First-principles data

r²SCAN gives Au2PdIn in I-4m2 a resistivity times mean free path, ρλ (along c) of 8.152 10⁻¹⁶ Ω m².